Computed values

formula  symmetry  case  lab value  functional  remark  result
(10-11)-oriented hexagonal Th3Sr2Si3C surface  P63/mcm, #193  -  -  DFT (r2SCAN)  -  surface energy 0.99 J/m^2
tetragonal TiFe2SrBa2O8  P4/mmm, #123  -  -  r2SCAN+U  -  modulus of rigidity (G) 84 GPa; Young's modulus (Y) 211 GPa
orthorhombic TiBBi  Cmcm, #63  -  -  DFT (r2SCAN)  -  enthalpy of formation -0.51 eV per atom
cubic ordered Sr0.25Ca0.75  Pm-3m, #221  -  -  DFT (PBEsol)  -  calculated density 2.00 g/cm^3; DOS at EF 1.41 per eV per atom
trigonal Zr6Na2O6N3  P-31m, #162  -  -  DFT (r2SCAN)  -  modulus of rigidity (G) 72 GPa; Young's modulus (Y) 180 GPa
rhombohedral CuNb8Hf18C18N9  R-3m, #166  no spin  -  DFT (r2SCAN)  -  enthalpy of formation -1.18 eV per atom
triclinic ZrLu14Te18  P1, #1  -  -  r2SCAN+rVV10  -  enthalpy of formation -1.42 eV per atom
(100)-oriented cubic Ni21Mo2B7 surface  Fm-3m, #225  -  -  DFT (r2SCAN)  -  surface energy 2.52 J/m^2
(11-20)-oriented hexagonal Ca2Sr3As3 surface  P63/mcm, #193  -  -  DFT (r2SCAN)  -  surface energy 0.70 J/m^2
Li16Ni4SiO4(PO4)7  P1  -  -  r2SCAN+U  -  calculated min. direct gap 0.70 eV
orthorhombic CoTeSe  Pbca, #61  -  -  DFT (r2SCAN)  -  modulus of rigidity (G) 47 GPa; Young's modulus (Y) 118 GPa
K4NiPtC4  P-3m1  -  -  hybrid DFT (HSE06)  -  calculated min. direct gap 1.32 eV
tetragonal Zn3Pd2  P4/mbm, #127  -  -  a learned potential, on a structure that the potential relaxed and DFT didn't  -  equilibrium volume V0 from ML force field relaxation only (no DFT relaxation) 15.03 Å³/atom; energy of formation ΔEf from a machine-learned interatomic potential at the geometry optimized with that potential rather than DFT -0.441 eV per atom; ML-potential decomposition energy (negative if stable, structure relaxed by the potential and not by DFT) 120 meV atom⁻¹
Mg38GeO40  P2/m  -  -  DFT (r2SCAN)  -  magnetic moment per atom 0.00 Bohr magnetons per atom
Be4ThN4  P4/nbm  -  -  DFT (r2SCAN)  -  magnetic moment per atom 0.00 Bohr magnetons per atom
rhombohedral ordered Sn0.875Ge1.125O3  R3, #146  -  -  DFT (r2SCAN)  -  K0 36 GPa
triclinic Y13C62  P-1, #2  -  -  DFT (PBEsol)  -  magnetic moment per atom 0.00 Bohr magnetons per atom
tetragonal Nb14Zr2Ba3K2O23F2  I4/mmm, #139  -  -  DFT (r2SCAN)  -  magnetic moment per atom 0.00 Bohr magnetons per atom
Rb2CdO2  C2/c  -  -  DFT (r2SCAN)  -  calculated VBM–CBM gap 1.78 eV
(110)-oriented cubic BiRhLi2 surface  F-43m, #216  -  -  DFT (r2SCAN)  on (110), with the saddle 0.08 eV below the gas  energy barrier for dissociating gaseous H2O on the surface (r²SCAN) 0.00 eV
GaAl3As4  P-43m  -  Ga0.25Al0.75As (alloy, F-43m): smallest direct gap 2.42 eV (300 K, Schottky barrier photoresponse), band gap 2.0 eV (300 K, indirect, Schottky barrier photoresponse)  hybrid DFT (HSE06)  -  calculated min. direct gap 2.09 eV; calculated E_gap with SO coupling 1.82 eV
cubic Re2WGe  Fm-3m, #225  -  -  DFT (r2SCAN)  -  K0 303 GPa
tetragonal TaNa2CsP8  P4/nnc, #126  -  -  r2SCAN+rVV10  -  enthalpy of formation -0.41 eV per atom
cubic HgPd4Sb12  Im-3, #204  -  -  r2SCAN+rVV10  -  enthalpy of formation -0.23 eV per atom
monoclinic Al5Ru2TiSi  C2, #5  -  -  DFT (r2SCAN)  -  calculated VBM–CBM gap 0.00 eV
(110)-oriented monoclinic SbO5As surface  C2/c, #15  -  -  HSE06, with the vacuum from r2SCAN+rVV10  -  hybrid-functional (HSE06) electron affinity at the most stable facet 7.54 eV
Co5Ni  P-62m  (0001) surface  -  DFT (r2SCAN)  -  surface energy 2.27 J/m^2
orthorhombic SiC (carborundum)  Pnma, #62  gap: HSE06, wavelength: 589, thickness: 500  SiC (3C, F-43m): electronic permittivity 6.52 (index squared extrapolated to zero photon energy, refractive index extrapolation)  r2SCAN with independent particles and HSE06's gap  -  spread in the absorption edge across light polarizations 0.09 eV; absorption coefficient at 589 nm 0.00 per μm; theoretical maximum solar cell efficiency for a film 500 nm thick 0.1 %; ε∞ (IPA) 6.25; Abbe's number 30.4
Z-phase CrTaN  P4/nmm  (001) surface, slab: large  -  RPBE  -  RPBE ΔE_ads(*H) -0.16 eV
Cu2Ta4O11  C2/c  (001) surface  -  r2SCAN+U  may be polar  surface energy 1.32 J/m^2
tetragonal MgCsAs  P4/nmm, #129  -  -  optB86b-vdW  -  calculated density 4.25 g/cm^3; formation energy ΔEcp relative to the most competing phases -148 meV atom⁻¹
Y11ThTa3TcO28  P2  -  -  PBE0  -  enthalpy of formation -3.50 eV per atom